{"compound": "VSiO3", "space_group": "C2/c", "method": "r2SCAN", "V/N [Å^3/atom]": 10.4}
{"compound": "Hg3Te2Br2", "space_group": "I213", "method": "HSE06", "computed direct gap Eg^dir [eV]": 2.66, "experiment": "band gap = 2.7 eV (cubic)"}
{"compound": "AgZnGaS3", "space_group": "Cm", "method": "r2SCAN", "clamped-ion permittivity ε∞ computed with the r2SCAN functional": 6.05}
{"compound": "XA-type Co2FeAl", "system": "double counting: fixed, bands: r2scan, kelvin: 600, wavelength: 5000", "method": "r2SCAN+DMFT at 600 K with a fixed double counting", "Eg from paramagnetic DMFT optics [eV]": 0.0, "DMFT reflectance at 5000 nm [%]": 81, "absorption coefficient at a wavelength of 5000 nm from dynamical mean-field theory [per μm]": 23.7, "conductivity spectral weight from 0 to 0.5 eV in DMFT, normalised to its band-theory value [%]": 103, "α_sol (flat surface, DMFT) [%]": 37, "visible light transmittance of a 10 nm metal film (DMFT) [%]": 26}
{"compound": "PrThCo4", "space_group": "R3m", "method": "r2SCAN", "remark": "4f moments left out", "maximum magnetic moment on an individual atom [μB]": 1.61, "magnetisation μ0M [T]": 0.00, "modulus of the electron spin polarization P(EF) [%]": 0.00}
{"compound": "PaSc3Os4", "space_group": "Im-3m", "method": "r2SCAN", "formation enthalpy [eV/atom]": -0.51}
{"compound": "ordered Mg0.25Cd0.75S", "space_group": "P-43m", "method": "HSE06", "computed direct gap Eg^dir [eV]": 2.66}
{"compound": "CaZn4Se5", "space_group": "P3m1", "method": "HSE06", "V/N [Å^3/atom]": 25.3}
{"compound": "Mg2CdZn2Se5", "space_group": "Imm2", "method": "HSE06", "computed band-gap energy [eV]": 2.41}
{"compound": "Sc3TaCo4", "space_group": "P4/mmm", "method": "r2SCAN", "formation enthalpy [eV/atom]": -0.29}
{"compound": "disodium dimolybdate (Na2Mo2O7)", "space_group": "Cmce", "method": "HSE06", "magnetization M [Bohr magnetons per atom]": 0.00}
{"compound": "SrLa2O4", "space_group": "Fd-3m", "method": "HSE06", "computed direct gap Eg^dir [eV]": 5.16, "computed band-gap energy (incl. SOC) [eV]": 5.13, "crystal density [g/cm3]": 5.23, "formation energy with respect to competing phases [meV atom⁻¹]": 61}
{"compound": "zinc-blende BeSe", "space_group": "F-43m", "method": "r2SCAN", "r2SCAN-BTE phonon thermal conductivity at 300 K, maximised over all directions [W/(m·K)]": 99.84, "increase in κL from natural abundance to isotopically pure at 300 K in r2SCAN [%]": 138.7}
{"compound": "Ba2NiReO6", "space_group": "Fm-3m", "method": "r2SCAN", "V/N [Å^3/atom]": 13.0}
{"compound": "perovskite TbRhO3", "method": "r2SCAN+rVV10", "K0 [GPa]": 215}
{"compound": "YTi2Fe9", "space_group": "P4/mbm", "method": "r2SCAN", "computed band-gap energy [eV]": 0.00}